DFT results

When NbO2 (P2_1/c) is calculated with r2SCAN+D4, the total magnetic moment per atom is 0.0 μ_B/atom.